Computed values

| crystal | space group | system | theory | remark | result | expt. |
|---|---|---|---|---|---|---|
| Pb2In2O5 | P4/mmm, #123 | lattice parameters set to Ba2In2O5 values | hybrid DFT (HSE06) | - | frequency of the lowest Γ-point optical mode (negative values denote imaginary frequencies) -160.4 cm-1 | - |
| NaAuTe | F-43m, #216 | - | PET-MAD-S 1.6 (machine-learned potential) | - | frequency of the lowest Γ-point optical mode (negative values denote imaginary frequencies) -25.81 cm-1 | - |
| W3Rh | Fm-3m, #225 | - | PET-OMat-S (machine-learned potential) | - | frequency of the lowest Γ-point optical mode (negative values denote imaginary frequencies) -51.62 cm-1 | - |
| HfCo3Zn2 | P4/mmm, #123 | lattice parameters set to VCo3Zn2 values | hybrid DFT (HSE06) | - | frequency of the lowest Γ-point optical mode (negative values denote imaginary frequencies) 116.7 cm-1 | - |
| Ta2Pb | I4/mmm, #139 | - | DFT (PBEsol) | - | frequency of the lowest Γ-point optical mode (negative values denote imaginary frequencies) 119.5 cm-1 | - |
| CdAl2Se4 | Cccm | - | DFT (PBEsol) | - | frequency of the lowest Γ-point optical mode (negative values denote imaginary frequencies) -53.96 cm-1 | - |
| tetraarsenic triselenide | R-3m, #166 | - | vdW-DF-cx | - | frequency of the lowest Γ-point optical mode (negative values denote imaginary frequencies) 41.61 cm-1 | - |
| Bi2Si2O7 | C2/m, #12 | P = 3 GPa | r2SCAN+D3(BJ)-ATM | - | frequency of the lowest Γ-point optical mode (negative values denote imaginary frequencies) 60.49 cm-1; average electronic part of the relative permittivity 4.005; isotropically averaged refractive index n(λ → ∞) 2.001 | - |
| Ba2ZnCd3Ge4 | C222, #21 | lattice parameters set to Ba2MgCd3Ge4 values | DFT (PBEsol) | - | frequency of the lowest Γ-point optical mode (negative values denote imaginary frequencies) 20.22 cm-1 | - |
| β-beryllium oxide | - | under biaxial strain of +4.5% in the (110) plane | DFT (r2SCAN) | - | frequency of the lowest Γ-point optical mode (negative values denote imaginary frequencies) 202.5 cm-1; average electronic part of the relative permittivity 2.907; isotropically averaged refractive index n(λ → ∞) 1.705 | unstrained BeO (alpha, P63mc): electronic permittivity = 3 (300 K, approximate); unstrained BeO (bromellite (wurtzite type), P63mc): refractive index = 1.719 (at 589 nm) |
| Ta2MoPd | Fm-3m, #225 | - | DFT (PBEsol) | - | frequency of the lowest Γ-point optical mode (negative values denote imaginary frequencies) 127.3 cm-1 | - |
| NbAuAl | I4mm, #107 | - | DFT (PBEsol) | - | frequency of the lowest Γ-point optical mode (negative values denote imaginary frequencies) 114.5 cm-1; phonon-limited in-plane resistivity ρab at 300 K 36.49 μΩ-cm; phonon contribution to the c-axis resistivity at 300 K 84.57 μΩ-cm; electron-phonon coupling parameter 0.794; electronic mean free path ℓ at 300 K 3.910 nm | - |
| ReO3-type tungsten(VI) oxide | - | +3.6% biaxial strain parallel to (111), zero out-of-plane strain | PBEsol+SOC | - | frequency of the lowest Γ-point optical mode (negative values denote imaginary frequencies) -388.9 cm-1 | - |
| GaVO4 | I41/a | - | r2SCAN+D3(BJ) | doubtful: it relaxed to a cell whose proportions differ from the given one's by over 8% | frequency of the lowest Γ-point optical mode (negative values denote imaginary frequencies) 76.42 cm-1; average electronic part of the relative permittivity 4.414; isotropically averaged refractive index n(λ → ∞) 2.101; ne − no -0.309 | - |
| Cs2La2SSe3 | P3m1, #156 | under biaxial strain of -0.75% in the (0001) plane | DFT (PBEsol) | - | frequency of the lowest Γ-point optical mode (negative values denote imaginary frequencies) 32.34 cm-1; average electronic part of the relative permittivity 5.405; isotropically averaged refractive index n(λ → ∞) 2.325; ne − no -0.197 | - |
| MgHgZnSe3 | P3m1, #156 | -3% biaxial strain parallel to (11-20), zero out-of-plane strain | hybrid DFT (HSE06) | - | frequency of the lowest Γ-point optical mode (negative values denote imaginary frequencies) 25.65 cm-1 | - |